[r2SCAN] YAu2 [I4/mmm, No. 139]: bulk resistivity at room temperature = 11.1 μΩ-cm